Simulation summary

zinc germanium nitride (P3m1, No. 156) by PBE+D3 (remark: doubtful: it includes the strain energy of another functional's geometry) → formation energy -0.2 eV/atom
Cl1 I1 Li2 (Amm2, No. 38) by rev-vdW-DF2 → formation energy -1.6 eV/atom
Cd1 Mn2 Se4 Zn1 (Pm, No. 6) by MACE-MPA-0 (machine-learned potential) (remark: not the ground state) → formation energy -0.5 eV/atom
Hf2 Lu1 Zr1 (Pmm2, No. 25) by PET-OMat-S (machine-learned potential) → formation energy 0.0 eV/atom
Ge2 O8 Si1 Sn1 (Immm, No. 71) by PBE (remark: doubtful: it includes the strain energy of another functional's geometry) → formation energy -1.7 eV/atom
Cu2 H1 N1 (R3m, No. 160) by r2SCAN+rVV10 (remark: doubtful: it includes the strain energy of another functional's geometry) → formation energy 0.5 eV/atom
Cd6 S5 Se1 (P3m1, No. 156) by PBE+D3(BJ) (remark: doubtful: it includes the strain energy of another functional's geometry) → formation energy -0.7 eV/atom
Mo3 S1 Te7 W1 (Pm, No. 6) by r2SCAN+D3(BJ) → formation energy -0.3 eV/atom
GeSc2Se2Te2, sheet by PBE (remark: doubtful: it includes the strain energy of another functional's geometry) → formation energy -1.0 eV/atom
O6 Rb1 Sn2 Y1 (I-42m, No. 121) by MACE-MPA-0 (machine-learned potential) → formation energy -2.1 eV/atom
TaNb2W3 (P1) by LDA (remark: doubtful: it includes the strain energy of another functional's geometry) → formation energy -0.1 eV/atom
Al3 Ga1 P4 (Pmm2, No. 25) by LDA (remark: doubtful: it includes the strain energy of another functional's geometry) → formation energy -0.3 eV/atom